Computed values

The (001) surface of Sb2Te3 (C2/m) (ending in 2 Te over Sb) was studied in r²SCAN+rVV10, where its E$_{surf}$ equals 0.16 J/m2.